{"compound": "amorphous HfO2 with 6.7 OH/nm²", "system": "reaction OctPO3H2 → C8H18O3P* + H* (by O-H scission; OctPO3H2 = octylphosphonic acid), 2.39 nm² cell, gas at 10 Pa", "method": "transition-state theory on rev-vdW-DF2//r2SCAN+rVV10", "remark": "this method missed its lab check on sticking probabilities; a lower path may exist; one patch of a glass that a learned potential made; with estimated vibrations", "log10 of the rate constant from the adsorbed state in s⁻¹ at 250 °C": 12.9}